DFT results

c-Si, Siᵢ-B(Si) complex, charge 0, spin 1/2, about Cs symmetry, nucleus: Si with 4 Si at 2.35 to 2.36 Å, 5.61 Å from the atom with the most spin, mean of 2 alike / HSE06 (remark: this charge is never the stable one; the isotropic part lacks core polarization) / principal ²⁹Si hyperfine value (smallest in size): -20.3 MHz / principal ²⁹Si hyperfine value (middle in size): -20.9 MHz / principal ²⁹Si hyperfine value (largest in size): -27.4 MHz
reaction of [CrO₂(OH)₂] with H₂O₂ in water to give [CrO₂(O₂)(H₂O)] and H₂O, ligand, in any protonation state: peroxide / r2SCAN-D4/SMD//B3LYP-D4 with no outer waters (remark: not checked against measurements, and ωB97M-V/SMD's mean absolute error on binding constants is 8.1 log units) / log10 of the equilibrium constant at 25 °C: 3.0
polar o-ZrO₂ with 12.5% of the cations replaced by B and 3.12% of the O sites left vacant as compensation, zero stress, single Zr₂₈B₄O₆₂ SQS, single domain, axis 1 ∥ long axis, axis 3 ∥ P (fluorite reference) / r2SCAN+rVV10 (remark: the polar phase is strongly distorted) / clamped-ion piezoelectric constant e33: 0.44 C/m² / internal-strain part of the piezoelectric constant e33: -1.22 C/m² / clamped-ion elastic constant C33: 446 GPa
H-covered Si(001)-2×1, reaction Si3H8(g) + H* → SiH3* + Si2H6(g) (exchange with a surface group; the molecule's Si atom gives one of its own H atoms to the leaving group, and takes the surface's) at a surface Ge atom next to Si, 2.36 nm² cell / ωB97M-V//r2SCAN+rVV10 with a CCSD(T) cluster correction (remark: not checked against measurements) / adsorption energy before reaction (negative if bound): -0.58 eV / reaction energy (from the separated reactants to the separated products): -0.42 eV / reaction energy (from the separated reactants to the adsorbed products, before desorption): -0.87 eV / desorption energy of the gaseous product: 0.45 eV
beta-Si₃N₄ (#176), Hᵢ-C(N) complex, charge -1, spin 1/2, on the N site with 3 Si at a mean 1.74 Å, about Cs symmetry, nucleus: Si with 4 N at 1.71 to 1.73 Å, 3.11 Å from the atom with the most spin, mean of 2 alike / PBEsol on HSE06 geometries (remark: this charge is never the stable one) / net spin on the atom (in its Voronoi cell): 0.026 electrons
reaction IrCp(CO)2(g) + 11/8 O2(g) → Ir(s) + 3/4 CpH(g) + 5/4 CO2(g) + 2 CO(g) + 1/4 H2O(g) / r2SCAN+rVV10//rev-vdW-DF2 (remark: this method missed its lab check, putting depositions too far uphill) / electronic reaction energy: -4.33 eV / reaction free energy with each gas at 1 bar (200 °C): -5.66 eV / reaction free energy with each gas at 1 bar (300 °C): -5.92 eV / reaction free energy with each gas at 1 bar (400 °C): -6.17 eV
Ge (#227), full 60° dislocation, Burgers vector 1/2⟨110⟩, line along ⟨110⟩, glide plane (111), core structure: shuffle set, reconstructed, split or spread over 6 Å, dipole array with cores 18 Å apart / r2SCAN (remark: not checked against measurements) / prelogarithmic elastic factor: 0.515 eV/Å / excess volume per unit length: 1.0 Å³/Å
gaseous Ga(allyl)3⁺, doublet, cation of: tris(allyl)gallium / ωB97X-D3(BJ) / zero-point energy: 5.752 eV
amorphous InGaZnO4 (cooled at 270 K/ps), O atom (bonded to 1 In, 1 Ga and 1 Zn at 1.82 to 2.11 Å), defect-free, quenched sample 8 / HSE06 on r2SCAN geometries (remark: such values missed their lab check; a learned potential made the glass; the sign means little, as η is near 1) / quadrupole coupling C_Q of ¹⁷O: 2.55 MHz
gas-phase reaction HfEt2 → HfEt + Et / CCSD(T)//PBE0-D3(BJ) (remark: not checked against measurements) / bond dissociation enthalpy at 298 K: 279.6 kJ/mol
aqueous-phase Ge–O bond scission by HF + H₃O⁺ in the GeO₂ model cluster GeCl₂(OH)-OGeH₃, 3 additional explicit water molecules, 1 M preassociated etchant, associative pathway / LC-ωPBE-D3(BJ)/SMD//B3LYP-D4 (remark: this method missed its lab check) / Gibbs energy of the reactant complex relative to the separated reactants (25 °C): 29.5 kJ/mol / Gibbs energy of the first transition state relative to the separated reactants (Ge-F forms and H transfer, 25 °C): 47.0 kJ/mol / Gibbs energy of the first intermediate relative to the separated reactants (adduct, 25 °C): 36.1 kJ/mol / Gibbs energy of the second intermediate relative to the separated reactants (adduct, 25 °C): 19.6 kJ/mol / Gibbs energy of the product complex relative to the separated reactants (25 °C): 25.4 kJ/mol
N(ads) on Rh(111) predosed with N to 6.0 atoms per nm², cell cross-section 1.01 nm^2 / RPBE//rev-vdW-DF2 (remark: the same calculation in rev-vdW-DF2 missed its lab check on clean surfaces; the layer rearranges into a lower form than its reference) / formation energy (against NH3(g) and H2(g)): 1.55 eV / change in adsorption energy from the clean surface (positive if weaker): 0.78 eV
a 3-layer stack of GaSe in AbbA CaaC AbbA stacking, sites lettered from the bottom, anions in capitals / HSE06 on r2SCAN+rVV10 geometries (remark: not checked against measurements) / calculated band gap: 2.24 eV
amorphous SiO₂ with 4.1 OH/nm², reaction [C5H13O2Si]* + Ru(dmbd)(CO)3 → [C5H13O2Si]Ru(dmbd)(CO)2* + CO (Ru(dmbd)(CO)3 = tricarbonyl(2,3-dimethylbutadiene)ruthenium) at a full inhibitor layer of trimethoxy(propyl)silane (bound by Si(nPr)(OMe)3 + H* → SiC5H13O2* + CH4O; 2.8 per nm²), less one molecule per cell,, 1.45 nm² surface unit cell, gas-phase pressure of 10 Pa / transition-state theory on optB88-vdW//r2SCAN+rVV10 (remark: not checked against measurements; an unconfirmed saddle; one patch of a glass that a learned potential made; the slab has a lower form; with estimated vibrations) / log10 of the net rate per site in s⁻¹, ignoring competing reactions (150 °C): -14.4 / log10 of the net rate per site in s⁻¹, ignoring competing reactions (250 °C): -12.3 / log10 of the net rate per site in s⁻¹, ignoring competing reactions (350 °C): -10.9
wurtzite Ga₀.₇₅Sc₀.₂₅N containing 8.33 at.% yttrium relative to total cations, 0 GPa, Ga₃₂Sc₁₂Y₄N₄₈ quasirandom supercell, single configuration / HSE06 (remark: not checked against measurements) / static permittivity perpendicular to c (at fixed strain): 10.53 / static permittivity along c (at fixed strain): 13.51
amorphous In-Zn oxide (In:Zn = 1:3), O atom (bonded to 4 Zn; 2.69 Å from the defect) at an O vacancy holding one H (charge +1; as H on metal; the missing O was bonded to 1 In and 3 Zn; nearest metals Zn at 1.7 Å, In at 2.1 Å, Zn at 2.2 Å, Zn at 2.5 Å and Zn at 3.1 Å) / r2SCAN (remark: not checked against measurements; a learned potential made the glass; without the cell's charged background, about 0.2 eV higher per unit of positive charge; with the core hole its sign may differ) / initial-state O 1s binding-energy shift (relative to its element's mean in the defect-free film): 0.01 eV / initial-state O 1s binding-energy shift (relative to the same atom without the defect): -0.09 eV